iron niobium oxide (FeNbO<sub>4</sub>) (Cmmm, No. 65), N substitutional on O (NO) (next to 1 Fe and 2 Nb), substitution level 1/24
functional: PBEsol
remark: doubtful: it includes the strain energy of another functional's geometry
substitutional energy: 3.76 eV

TiAl<sub>4</sub> intermetallic (R-3m, No. 166), (11-20) face, film thickness 5.9 Å
functional: PBE
specific surface energy: 1.15 J/m2